Simulation summary

crystal	system	theory	remark	result
Ti(CH3)Cl3/Si2H6 thermal ALD of TiSi2 on Si/Ti-terminated C54-TiSi2(131) (a < b < c axes)	doses: 10 Pa for 2 s then 100 Pa for 10 s, with 5 s purges	a mean-field microkinetic model on optB88-vdW//rev-vdW-DF2 (worse than guessing on published processes)	this model missed its lab check; growth from the precursor alone may be false; the model has no sink for the precursor's carbon, so any that stays limits growth; saturation is unsure, as dense layers rebuild the surface; no growth of TiSi2, with solid SiC favoured; that may be false, as this functional puts deposition too far uphill	net Si growth per cycle (100 °C) 0.00 atoms/nm²; net Ti growth per cycle (100 °C) 0.00 atoms/nm²
thermal ALD of TiSi on Si-terminated TiSi(210) (axes b < c < a) from TiCpCl3, then SiH4	doses: 10 Pa for 2 s then 100 Pa for 10 s, with 5 s purges	a mean-field microkinetic model on optB88-vdW//rev-vdW-DF2 (worse than guessing on published processes)	this model missed its lab check; the model has no sink for the precursor's carbon, so any that stays limits growth; some by-products' volatility is assumed; no growth of TiSi, with solid SiC favoured; that may be false, as this functional puts deposition too far uphill	net Si growth per cycle (100 °C) 0.00 atoms/nm²; net Ti growth per cycle (100 °C) 0.00 atoms/nm²; net Si growth per cycle (200 °C) 0.00 atoms/nm²; net Ti growth per cycle (200 °C) 0.00 atoms/nm²; net Si growth per cycle (300 °C) 0.00 atoms/nm²; net Ti growth per cycle (300 °C) 0.00 atoms/nm²